AlInZr2 (P4/mmm, no. 123) was studied in LDA, where its near-Fermi-level density of states (DOS, window half-width ≈ 0.2 eV) equals 0.744 states/eV per atom and its mean Fermi velocity ⟨vF⟩ equals 3.897 10⁵ m/s.
A (010)-cut slab of NiSe4V2 (about 8 Å thick, with Te for the outermost Se) was studied in vdW-DF-cx, where its near-Fermi-level density of states (DOS, window half-width ≈ 0.2 eV) equals 0.724 states/eV per atom, its spin polarization around the Fermi energy equals 5.38 % and its largest single-site spin moment (m_max) equals 1.171 μB.
Within PBEsol+D4, the (11-20) Li2N2U surface (P-3m1, no. 164) (5.2 Å film) is found to have a near-Fermi-level density of states (DOS, window half-width ≈ 0.2 eV) of 0.882 states/eV per atom, a spin polarization around the Fermi energy of 77.99 % and a largest single-site spin moment (m_max) of 0.746 μB.
Within vdW-DF3-opt2, VMo5 (Cmmm) is found to have a near-Fermi-level density of states (DOS, window half-width ≈ 0.2 eV) of 0.552 states/eV per atom.
Pt7Sb2Sn (I4/mmm, no. 139) was studied in BEEF-vdW, where its near-Fermi-level density of states (DOS, window half-width ≈ 0.2 eV) equals 0.254 states/eV per atom.
Within r2SCAN, the (101) Al2NbPt3 surface (P4/mmm, no. 123) (10.9 Å film) is found to have a near-Fermi-level density of states (DOS, window half-width ≈ 0.2 eV) of 0.407 states/eV per atom.
the (11-20) C4V3Zr surface (R-3m, no. 166) (7.5 Å film) was studied in PBEsol, where its near-Fermi-level density of states (DOS, window half-width ≈ 0.2 eV) equals 0.498 states/eV per atom.
A (11-20) film of HfZrBiSb (about 10 Å thick, with Pb for the outermost Bi) was studied in LDA, where its near-Fermi-level density of states (DOS, window half-width ≈ 0.2 eV) equals 0.737 states/eV per atom.
the (10-10) Ba2PdSn6 surface (P-3m1, no. 164) (17.8 Å film) was studied in HSE06, where its near-Fermi-level density of states (DOS, window half-width ≈ 0.2 eV) equals 0.283 states/eV per atom.
the (100) CoCuPt surface (I4mm, no. 107) (5.3 Å film) was studied in PBEsol, where its near-Fermi-level density of states (DOS, window half-width ≈ 0.2 eV) equals 1.074 states/eV per atom, its spin polarization around the Fermi energy equals -64.69 % and its largest single-site spin moment (m_max) equals 1.922 μB.
Within LDA, an isolated sheet of MnRhSe4 (P2/m, no. 10) (2 layers) is found to have a near-Fermi-level density of states (DOS, window half-width ≈ 0.2 eV) of 0.564 states/eV per atom, a spin polarization around the Fermi energy of -5.79 % and a largest single-site spin moment (m_max) of 2.871 μB.
platinum ditelluride (C2/m, no. 12) was studied in GAM, where its near-Fermi-level density of states (DOS, window half-width ≈ 0.2 eV) equals 0.319 states/eV per atom and its mean Fermi velocity ⟨vF⟩ equals 4.854 10⁵ m/s.
Within r2SCAN, the (110) Ga2Pd2PtRh surface (Pmc2_1, no. 26) (3.6 Å film) is found to have a near-Fermi-level density of states (DOS, window half-width ≈ 0.2 eV) of 0.766 states/eV per atom.
The (11-20) surface of YCu3P2 (P-3m1) (5.9 Å film) was studied in LDA, where its near-Fermi-level density of states (DOS, window half-width ≈ 0.2 eV) equals 0.292 states/eV per atom.
the (100) CaGa2GePd surface (I4mm, no. 107) (8.2 Å film) was studied in vdW-DF3-opt1, where its near-Fermi-level density of states (DOS, window half-width ≈ 0.2 eV) equals 0.315 states/eV per atom.
Within PBEsol, a (100) film of WCo3 (about 8 Å thick ({0001} on the underlying hexagonal axes)) is found to have a near-Fermi-level density of states (DOS, window half-width ≈ 0.2 eV) of 1.058 states/eV per atom, a spin polarization around the Fermi energy of -44.59 % and a largest single-site spin moment (m_max) of 0.925 μB.
Within HSE06, the (11-20) CoCu2Ni3 surface (P3m1, no. 156) (6.2 Å film) is found to have a near-Fermi-level density of states (DOS, window half-width ≈ 0.2 eV) of 0.229 states/eV per atom, a spin polarization around the Fermi energy of 7.13 % and a largest single-site spin moment (m_max) of 2.238 μB.
As2In5N2P (R3m, no. 160) was studied in PBEsol, where its near-Fermi-level density of states (DOS, window half-width ≈ 0.2 eV) equals 0.087 states/eV per atom.
C4Mo3Ta3 (P4mm, no. 99) was studied in PBEsol, where its near-Fermi-level density of states (DOS, window half-width ≈ 0.2 eV) equals 0.498 states/eV per atom, its Hill shear modulus equals 174.3 GPa, its isotropic Young's modulus in the Voigt–Reuss–Hill (VRH) scheme equals 437.8 GPa, its elastic constant C11 equals 518.9 GPa, its elastic constant C12 equals 227.0 GPa and its elastic constant C13 equals 160.8 GPa.
the (10-10) IrRhTa surface (P6_3/mmc, no. 194) (7.6 Å film) was studied in HSE06, where its near-Fermi-level density of states (DOS, window half-width ≈ 0.2 eV) equals 0.395 states/eV per atom.
Within PBEsol, the (100) RhV surface (Cmmm, no. 65) (11.5 Å film) is found to have a near-Fermi-level density of states (DOS, window half-width ≈ 0.2 eV) of 1.222 states/eV per atom.
Within PBEsol, the (110) Al2CuNi surface (Fm-3m, no. 225) (6.2 Å film) is found to have a near-Fermi-level density of states (DOS, window half-width ≈ 0.2 eV) of 0.401 states/eV per atom.
Within PBEsol, the (11-20) surface of Ti4GaGeN2 (P-6m2) (4.5 Å film) is found to have a near-Fermi-level density of states (DOS, window half-width ≈ 0.2 eV) of 0.704 states/eV per atom.
Within r2SCAN+rVV10, the (100) Co4GaMn3 surface (I4/mmm, no. 139) (9.9 Å film) is found to have a near-Fermi-level density of states (DOS, window half-width ≈ 0.2 eV) of 0.770 states/eV per atom, a spin polarization around the Fermi energy of 15.92 % and a largest single-site spin moment (m_max) of 3.604 μB.